At the r2SCAN level, LaNiSbO6 in P312 (temperature: 300, grain: 20) shows a phonon thermal conductivity κph in the direction where it is highest, from the Boltzmann equation with r2SCAN at 300 K of 9.68 W/m-K, a mean κ_lat at 300 K with no phonon–isotope scattering (r2SCAN phonon BTE) of 9.02 W/m-K, a r2SCAN BTE 4ph share of heat-carrying phonon scattering at T = 300 K of 4.2 %, a MFP below which phonons contribute 50% of κ_lat at 300 K (r²SCAN, BTE) of 28.0 nm, a phononic thermal conductivity κph parallel to the crystallographic a axis at 300 K from the BTE at the r2SCAN level of 9.68 W/m-K and a b-axis κl at T = 300 K obtained by solving the BTE with the r²SCAN functional of 9.68 W/m-K.
According to PBEsol, the (11-24) surface plane of hexagonal TiNbB4 in P6/mmm has a workfunction of 4.35 eV.
According to r2SCAN, the (10-10) surface of Sr2Pb3Si3O11 in P-6 has a surface energy of 0.76 J/m2.
At the r2SCAN+U level, tetragonal CuPd4O5 in P42/m (remark: the magnetic order is undecided) shows a highest magnetic moment on any atom of 0.62 μB, a magnetization of 0.09 T, an absolute value of the spin polarization at EF of 52 % and an E(lowest non-FM order) − E(FM) of -1.1 meV per magnetic atom.
At the r2SCAN level, trigonal Sc3Ti4Ge2N10 in P-3m1 (spin-orbit: if heavy) shows a r2SCAN resistivity of a square wire of width 8 nm at 300 K, including any spin-orbit correction of 35.0 micro-ohm cm.
According to HSE06 with spin-orbit coupling where it matters, averaged at 300 K, over all directions, cubic spinel ZnIn2S4 has an avg. mh* at the HSE06 level of 1.53 m_0.
According to HSE06, monoclinic NbSe2I2 in C2/m has a calculated direct band gap of 1.91 eV.
According to r2SCAN, Zr3TaC4 in Pm-3m has a mean atomic volume of 12.5 Å³ per atom.